Simulation summary

r2SCAN gives K2TaSbO6 [Fm-3m] an energy of formation of -2.34 eV/atom. r2SCAN+rVV10 gives Cs2Pb3Te3Cl2 [I4/mmm] an energy of formation of -1.15 eV/atom. rev-vdW-DF2 gives LiBiTe2 [P-3m1] an energy of formation of -0.52 eV/atom. r2SCAN+rVV10 gives PdPt2Tl3 [Cmmm] an energy of formation of -0.18 eV/atom.